DFT results

Within DFT-r2SCAN, the (001) surface of orthorhombic SrSnO3 [Pnma] (5.7 Å film) is found to have a calculated band gap of 2.54 eV. Experiment gives bulk SrSnO3 (Pnma) a band gap of 4.16 eV.
Within DFT-HSE06, ordered Cd<sub>0.5</sub>Zn<sub>0.25</sub>Hg<sub>0.25</sub>Se<sub>0.5</sub>Te<sub>0.5</sub> [Cm, monoclinic] is found to have a calculated band gap of 0.53 eV.